Pd7Cd (Fm-3m) by LDA → DOS within ~0.2 eV of E_F 1.490 states/eV per atom
yttrium disilicate (P2₁/m, #11), +2% biaxial strain in the (001) plane by PET-OMat-S+D3(BJ) (machine-learned potential) → strain energy E_s 6.991 meV/atom, avg. in-plane stress (+ = tension) 4.230 GPa
cesium uranate (Cmmm, #65) by SG4 → V/N 26.3 Å^3/atom
vanadium oxydifluoride (Imm2, #44), spins up-up-down-down by HSE06+D3(BJ) → total magnetic moment per atom 0.00 μB per atom